Calculations on BaPd3Rh4O12 in Im-3 with DFT-r2SCAN yield a plasma frequency of 1.47 eV, a rms Fermi velocity of 1.38 ×10⁵ m/s, a resistivity times mean free path of 35.1 ×10⁻¹⁶ Ω m² and a spin polarisation of current of -41 %.

With DFT-r2SCAN, we obtain for intermetallic Y4NiGa12 in #229 a plasma frequency of 3.42 eV, a rms Fermi velocity of 6.36 ×10⁵ m/s and a resistivity times mean free path of 28.7 ×10⁻¹⁶ Ω m².

Calculations on Ba8Ag5Au in I-4 with DFT-r2SCAN yield a plasma frequency of 1.90 eV, a rms Fermi velocity of 2.24 ×10⁵ m/s, a resistivity times mean free path of 32.6 ×10⁻¹⁶ Ω m², a lowest plasma frequency of 1.89 eV, a highest plasma frequency of 1.90 eV and a resistivity times mean free path along best axis of 32.4 ×10⁻¹⁶ Ω m².

With DFT-r2SCAN, we obtain for Nb4W2Ga3C3 (niobium tungsten gallium carbide) in #15 a plasma frequency of 3.72 eV, a rms Fermi velocity of 4.38 ×10⁵ m/s, a resistivity times mean free path of 16.6 ×10⁻¹⁶ Ω m², a lowest plasma frequency of 2.08 eV, a highest plasma frequency of 4.36 eV and a resistivity times mean free path along best axis of 12.4 ×10⁻¹⁶ Ω m².

With DFT-r2SCAN, we obtain for intermetallic Sc6MgRh5 in #71 a plasma frequency of 3.33 eV, a rms Fermi velocity of 4.06 ×10⁵ m/s, a resistivity times mean free path of 19.4 ×10⁻¹⁶ Ω m², a lowest plasma frequency of 3.22 eV, a highest plasma frequency of 3.50 eV and a resistivity times mean free path along best axis of 18.9 ×10⁻¹⁶ Ω m².

Calculations on LaNi2 in P6/mmm with DFT-r2SCAN yield a plasma frequency of 3.00 eV, a rms Fermi velocity of 4.04 ×10⁵ m/s, a resistivity times mean free path of 23.9 ×10⁻¹⁶ Ω m², a lowest plasma frequency of 2.99 eV, a highest plasma frequency of 3.00 eV and a resistivity times mean free path along best axis of 22.9 ×10⁻¹⁶ Ω m².

With DFT-r2SCAN, we obtain for intermetallic Hf3Rh5 in #65 a plasma frequency of 3.39 eV, a rms Fermi velocity of 4.01 ×10⁵ m/s, a resistivity times mean free path of 19.0 ×10⁻¹⁶ Ω m², a lowest plasma frequency of 3.26 eV, a highest plasma frequency of 3.55 eV and a resistivity times mean free path along best axis of 17.4 ×10⁻¹⁶ Ω m².

Calculations on intermetallic Cu2AuSn4 in #166 with DFT-r2SCAN yield a plasma frequency of 7.21 eV, a rms Fermi velocity of 11.1 ×10⁵ m/s, a resistivity times mean free path of 11.1 ×10⁻¹⁶ Ω m², a lowest plasma frequency of 6.61 eV, a highest plasma frequency of 7.49 eV and a resistivity times mean free path along best axis of 10.3 ×10⁻¹⁶ Ω m².

With DFT-r2SCAN, we obtain for V5B2As in #140 a plasma frequency of 2.72 eV, a rms Fermi velocity of 3.08 ×10⁵ m/s, a resistivity times mean free path of 22.2 ×10⁻¹⁶ Ω m², a lowest plasma frequency of 2.64 eV, a highest plasma frequency of 2.87 eV and a resistivity times mean free path along best axis of 20.1 ×10⁻¹⁶ Ω m².

With DFT-r2SCAN, we obtain for W13Mn3 in Amm2 a plasma frequency of 3.71 eV, a rms Fermi velocity of 4.16 ×10⁵ m/s, a resistivity times mean free path of 18.9 ×10⁻¹⁶ Ω m², a lowest plasma frequency of 3.69 eV, a highest plasma frequency of 3.75 eV and a resistivity times mean free path along best axis of 18.8 ×10⁻¹⁶ Ω m².

Calculations on RhIr3 in Pm-3m with DFT-r2SCAN yield a plasma frequency of 9.87 eV, a rms Fermi velocity of 7.40 ×10⁵ m/s and a resistivity times mean free path of 3.95 ×10⁻¹⁶ Ω m².

With DFT-r2SCAN, we obtain for Ba3Sr7In4 in C2/m a plasma frequency of 0.91 eV, a rms Fermi velocity of 1.51 ×10⁵ m/s, a resistivity times mean free path of 98.7 ×10⁻¹⁶ Ω m², a lowest plasma frequency of 0.80 eV, a highest plasma frequency of 0.99 eV and a resistivity times mean free path along best axis of 84.5 ×10⁻¹⁶ Ω m².